DFT results

Within LDA, antimony substituting for silicon in scandium manganese aluminum silicide Sc3MnAl3Si2 (P31m, No. 157) (1 in every 6 substituted) (remark: not the ground state; doubtful: it includes the strain energy of another functional's geometry) is found to have an energy of substitution of 0.5 eV.
Bi substituting for Se (site 3 of 3) in MoSSe (P3m1) (1 in 12) was studied in r2SCAN+D3(BJ), where its energy of substitution equals 2.3 eV.
Antimony substituting for selenium (site 3 of 4) in TiSnS2Se2 (P3m1, No. 156) (1 in every 16 substituted) was studied in optB86b-vdW (remark: doubtful: it includes the strain energy of another functional's geometry), where its energy of substitution equals 1.0 eV.
Within LDA, N substituting for As in Al4PAs2Sb (Amm2) (1 in 12) is found to have an energy of substitution of -0.5 eV.
Phosphorus substituting for antimony in zirconium tantalum antimonide Zr5TaSb2 (C2/c, No. 15) (1 in every 8 substituted) was studied in r²SCAN, where its energy of substitution equals -0.4 eV.
Within vdW-DF-cx, germanium substituting for arsenic (next to 4 In) in In3Ga2As2Sb3 (C2, No. 5) (1 in every 6 substituted) (remark: doubtful: it includes the strain energy of another functional's geometry) is found to have an energy of substitution of 0.9 eV.
Within PET-OMat-S (machine-learned potential), aluminum substituting for silicon (site 1 of 3) in GeSi5C5Sn (P3, No. 143) (1 in every 15 substituted) is found to have an energy of substitution of 0.4 eV.
Within SCAN+rVV10, molybdenum substituting for tin in A15 niobium-tin (Pm-3n, No. 223) (1 in every 8 substituted) (remark: doubtful: it includes the strain energy of another functional's geometry) is found to have an energy of substitution of 0.6 eV.
Within r2SCAN+D3(BJ)-ATM, beryllium substituting for aluminum (site 3 of 4) in Al4PAs3 (Pmn21, No. 31) (1 in every 16 substituted) (remark: doubtful: it includes the strain energy of another functional's geometry) is found to have an energy of substitution of 1.8 eV.
Within LDA, selenium substituting for oxygen (site 2 of 3) in GeO2 (germanium dioxide) (Ama2, No. 40) (1 in every 24 substituted) (remark: doubtful: it includes the strain energy of another functional's geometry) is found to have an energy of substitution of 2.8 eV.
Within r²SCAN, bismuth substituting for arsenic (site 6 of 6) in Ga8PAs6Sb (Pm, No. 6) (1 in every 12 substituted) is found to have an energy of substitution of 1.3 eV.
Within optB88-vdW, silicon substituting for arsenic in CdSnPAs (I212121, No. 24) (1 in every 10 substituted) (remark: doubtful) is found to have an energy of substitution of 1.4 eV.
Within r2SCAN+D3(BJ)-ATM, arsenic substituting for nitrogen (site 4 of 6) in strontium molybdenum nitride SrMoN3 (P1, No. 1) (1 in every 18 substituted) is found to have an energy of substitution of 2.6 eV.
Within WC, tin substituting for indium (site 4 of 6) in gold silver indium antimonide Au5Ag2In6Sb2 (P1, No. 1) (1 in every 12 substituted) (remark: doubtful: it includes the strain energy of another functional's geometry) is found to have an energy of substitution of 0.1 eV.
Within PET-MAD-S 1.6 (machine-learned potential), phosphorus substituting for carbon (next to 6 Ti) in zirconium tungsten titanium carbide Zr2WTi2C5 (R-3m, No. 166) (1 in every 20 substituted) is found to have an energy of substitution of 0.0 eV.
Within r²SCAN, Cl substituting for B (site 2 of 2) in β-MoB2 (R-3m) (1 in 16) is found to have an energy of substitution of 9.3 eV.
Within r²SCAN, sodium substituting for nickel in L12 PtNi3 (1 in every 24 substituted) is found to have an energy of substitution of 1.4 eV.
Within r²SCAN, titanium substituting for europium in europium lanthanum iodide EuLaI4 (C2/c, No. 15) (1 in every 4 substituted) is found to have an energy of substitution of 3.5 eV.
Platinum substituting for iridium in rubidium iridium oxide Rb3IrO4 (I4/mmm, No. 139) (1 in every 4 substituted) was studied in r²SCAN (remark: doubtful), where its energy of substitution equals 1.2 eV.
Zinc substituting for cadmium (site 1 of 2) in magnesium cadmium telluride MgCd3Te4 (Amm2, No. 38) (1 in every 12 substituted) was studied in GAM, where its energy of substitution equals 0.2 eV.
Platinum substituting for gold in zirconium gold tin carbide Zr4AuSnC2 (P-6m2, No. 187) (1 in every 4 substituted) was studied in MS-PBEl (remark: doubtful: it includes the strain energy of another functional's geometry), where its energy of substitution equals -0.3 eV.
Fe substituting for Ta in Hf2TaS4Se2 (P3m1) (1 in 4) was studied in HSE (remark: doubtful: it includes the strain energy of another functional's geometry), where its energy of substitution equals 2.2 eV.
Within SevenNet-0 (machine-learned potential), Nb substituting for Hf in Hf2TiTaN (P4/mmm) (1 in 12) is found to have an energy of substitution of 0.2 eV.
Within GGA-PBEsol, selenium substituting for iodine (site 2 of 2) in indium tin iodide InSnI3 (Cmcm, No. 63) (1 in every 18 substituted) is found to have an energy of substitution of 1.0 eV.